Crystal  Space group  System  Functional  Result
wurtzite AlN  P63mc  Be on Al's site next to interstitial H, charge 0, C3v symmetry  r²SCAN  bond length H-N (at the defect) 1.013 Å; distance H···N (to the nearest acceptor that the defect's H faces) 2.45 Å; mean distance from Be to 3 N neighbours (for the defect's Be) 1.721 Å; net spin moment 0 μB
theta-Al2O3  -  complex formed by nitrogen at the oxygen position and the hydrogen interstitial (N(O)–H(i)), charge 0, at a 3-fold site of O, Cs symmetry  r²SCAN  bond length H-N (at the defect) 1.011 Å; distance H···O (to the nearest acceptor that the defect's H faces) 2.221 Å; net spin moment 0 μB